Computed values

Formula; Space group; Case; Method; Br s-orbital character of the CBM in the freestanding monolayer [%]; Relative Br-p weight at the conduction band edge of the isolated layer [%]; Ho s-orbital character of the CBM in the freestanding monolayer [%]; Ho d character at the conduction band minimum of the free-standing monolayer [%]; O s-orbital character of the CBM in the freestanding monolayer [%]; Relative O-p weight at the conduction band edge of the isolated layer [%]
tetragonal holmium oxide bromide; P4/nmm; orbitals: Br Ho O; r2SCAN+rVV10; 5; 1; 52; 37; 0.00; 2